Simulation summary

Compound; Space group; System; Functional; Remark; Result
indium(III) phosphide; -; Sn_In-O_P associate, charge 0, atom: In with 1 O at 2.17 Å and 3 P at 2.55 to 2.59 Å, 2.2 Å from the defect; PBEsol ΔSCF on r2SCAN geometries; "such values missed their lab check, which had only other elements; one k-point can split like atoms by about 0.3 eV"; In 3d core-level shift relative to the perfect crystal 0.14 eV
gallium(III) nitride; -; Li_i-P_N associate, charge +1, atom: Ga with 3 N at 1.88 to 1.99 Å, 1 P at 2.22 Å and 1 Li at 2.34 Å, 2.2 Å from the defect; r2SCAN ΔSCF; such values missed their lab check, which had only other elements; "Ga 2p core-level shift relative to the perfect crystal 0.51 eV; Ga 2p initial-state CLS vs. defect-free bulk 0.79 eV; final-state contribution to the Ga 2p core-level shift relative to the perfect crystal -0.28 eV"
β-carborundum; -; V_Si-P_Si associate, 3C polytype, charge state -1, S = 1, approximately Cs symmetry; r2SCAN on HSE06 geometries; "such values missed their lab check; not corrected for spin contamination; values under 150 MHz may be the supercell's"; "ZFS parameter D (spin-spin only) 2040 MHz; magnitude of the transverse zero-field splitting from dipolar spin-spin coupling alone 73 MHz"
IGZO; R3m, no. 160; Co_In defect, ordered cell, defect charge +1, 1 unpaired spin; HSE06 hybrid DFT; its small supercell probably lowers the symmetry; "d(Co–O) for the 4 closest O atoms 1.95 Å; force constant k of the Co–O stretch (4 nearest O atoms) 3.8 eV/Å²; distance from Co to each of its 5th through 6th closest O neighbors 1.96 Å; k_stretch(Co–O) for the 5th–6th nearest O 3.2 eV/Å²"
H interstitial near the Si(001) interface with Al2O3; -; 1.0 Å on the a-Al2O3 side of interface 2, the lower (001) face of Si, +1 state bonded to 1 O, -1 state bonded to 1 Si; TASK; "one site in one model; shallow levels aren't counted; its depth differs with its charge"; "energetically favored charge state with E_F at the VBM of silicon 1 e; defect charge state with the Fermi level at the Si conduction band edge -1 e"
Si(110) with adsorbed H covering the rest of the surface; -; band of the antisymmetric Ge-H stretch of GeH3 bonded to Si (2 modes per cell) at the reacting site after the step Ge2H6(g) → GeH3* + GeH3* (at two top atoms that face each other across a trough (bare Si and bare Si)), 1.3 nm² surface cell; rev-vdW-DF2; the product may have lower forms; average bond length for the stretching mode 1.539 Å
YF3(010) with one added YF3 unit; -; reaction Y(CH3)3* → Y(CH3)3(g) at the added Y atom (originally bonded to 6 F), 1.66 nm² supercell; RPBE//r2SCAN+rVV10; not checked against measurements; energy change on desorption of the etch product 0.83 eV
TiSi; Pnma; interstitial V; PBEsol on r2SCAN geometries; not checked against measurements; solution energy of V relative to bulk V 4.39 eV
monoclinic hafnium dioxide; P2_1/c, no. 14; V_O-Lu_Hf associate, 3-coordinate O site, mean O–Hf bond length 2.08 Å, spin-only moments 0 μB (charge +1) and 1 μB (charge 0), charge 0 in a higher-lying local minimum; HSE06 hybrid DFT; "the host also self-traps holes; such values missed their lab check"; photoluminescence linewidth at 0 K for recombination of a valence-band hole with the defect in charge state 0 0.52 eV
amorphous In-Ga mixed oxide with a molar In-to-Ga ratio of 1:5; -; "In atom (bonded to 5 O and 1 H; to 6 O without the defect; 1.86 Å from the defect) at an O vacancy holding one H (charge -1; as H on metal; the missing O was bonded to 1 In and 2 Ga; nearest metals Ga at 1.3 Å, Ga at 1.8 Å, In at 2.4 Å, Ga at 3.1 Å and Ga at 3.6 Å)"; r2SCAN meta-GGA; "such values missed their lab check, which had only other elements; a learned potential made the glass; the structure isn't a minimum in HSE06; it may ionize in a larger cell; metals trap two of the electrons, and in HSE06 such forms are almost never as stable as charge +1; the sign means little, as η is near 1"; "¹¹⁵In NMR quadrupolar coupling parameter C_Q -210 MHz; EFG asymmetry parameter η 0.93"
hydroxylated wurtzite ZnO(0001), with 5.6 bridging OH per nm²; -; Cl atom (bonded to 2 Zn of the surface) of reacted Cl2 (split into Cl (on Zn) and Cl (on O and Zn)), coverage 0.92 per nm²; r2SCAN on r2SCAN+rVV10 geometries; "the slab has an unscreened polarization field; other products may be lower"; "Bader charge on Cl in the ground state -0.68 e; q_Bader(Cl) with the core hole (hole charge included) 0.01 e; Bader electrons gained by the adsorbate upon core-hole creation (overestimates the charge transfer) 0.32"
SiO2-capped Si0.5Ge0.5(001) pseudomorphically strained to silicon; -; "Si atom (bonded to 2 Si at 2.31 to 2.34 Å and 1 Ge at 2.44 Å; 0.0 Å from the defect's centre; 0.7 Å into the Si0.5Ge0.5 from the interface) at a Si dangling bond (backed by two Si and one Ge, a centre of the Pb family) (charge -1; 0.7 Å into the Si0.5Ge0.5 from the interface) in a stack"; r2SCAN ΔSCF on HSE06 geometries; "atoms' shifts narrowly missed their lab check; one small model of the interface; the alloy is an ordered stand-in; the frozen core made Si's shifts 12% too large in test molecules"; change in the same atom's Si 2p binding energy on introducing the defect -1.42 eV
N on O's site near the interface of monoclinic HfO2(001) on amorphous SiO2; -; monoclinic HfO2, 0.5 Å from interface 2, Hf CN = 2, Si CN = 1; HISS; "one site in one model; shallow levels aren't counted"; "thermodynamically stable charge state at E_F = E_VBM of monoclinic HfO2 2 e; stable charge with the Fermi level at the CBM of monoclinic HfO2 -1 e"
surface step Al(C2H5)2* + CuCl* → Al(C2H5)2Cl* + Cu* on the Al/Cu-terminated (001) surface of η2-CuAl, indexed with b < c < a; -; -; harmonic transition-state theory on rev-vdW-DF2; "this method missed its lab check on barriers; the path's real top is probably higher; only an estimate, as no saddle converged"; "log10 of the forward reaction rate per site in s⁻¹ at unit coverages and 200 °C 6.6; log10 of the forward reaction rate per site in s⁻¹ at unit coverages and 300 °C 7.7; log10 of the forward reaction rate per site in s⁻¹ at unit coverages and 400 °C 8.4; log10 of the site-normalized backward rate constant in s⁻¹ at unit coverages, 300 °C 8.2"
reaction Ni(CH2CHCH2)(Cp)* → Ni(cyclo[CCHCHCHCH])(CH2CHCH2)* + H* on Si-terminated NiSi2(111) precovered with 2.6 N(CH3)2 per nm²; -; supercell area of 1.15 nm²; harmonic transition-state theory on optB88-vdW//rev-vdW-DF2; "the same calculation in rev-vdW-DF2 missed its lab check on clean surfaces' barriers; may be too fast, as any rise to the separated fragments isn't counted"; "log10 k_f(200 °C) in s⁻¹ 1.6; log10 k_f(300 °C) in s⁻¹ 3.6; log10 k_f(400 °C) in s⁻¹ 5.0; log10 of the reactive uptake coefficient at 300 °C, excluding site blocking by the layer -2.4"
clean GaSb(110); -; "reaction H2S(g) → SH* + H* (dissociative adsorption; SH goes to the Ga atom and H to the Sb atom) at two bonded surface atoms (bare Ga and bare Sb), 1.58 nm² cell"; transition-state theory on rev-vdW-DF2//r2SCAN+rVV10; r2SCAN+rVV10 missed its lab check on barriers; "log10(rate/s⁻¹) per free site from the gas at 1 Torr, 400 °C -0.5; log10(rate/s⁻¹) per free site from the gas at 1 Torr, 550 °C 0.1; log10(rate/s⁻¹) per free site from the gas at 1 Torr, 700 °C 0.5; log10 of the surface reaction rate constant in s⁻¹, starting from the adsorbed state, at 400 °C 5.6; log10 of the surface reaction rate constant in s⁻¹, starting from the adsorbed state, at 550 °C 7.0; log10 of the surface reaction rate constant in s⁻¹, starting from the adsorbed state, at 700 °C 7.9"